GeSc2Se2Te2 (Imm2) / DFT-PBE / unit-cell parameter a 5.659 Å / cell length b 5.809 Å / lattice constant c 11.38 Å / crystallographic density D_x 5.110 g/cm^3 / avg. NN distance r_NN 2.719 Å / shortest center-to-vertex distance in the Te coordination polyhedron 2.850 Å
Dy2TbCoAu2 intermetallic (P2_1/m) / DFT-PBE / unit-cell parameter a 5.622 Å / cell length b 4.525 Å / lattice constant c 10.76 Å / interaxial angle β in the conventional cell 97.40 °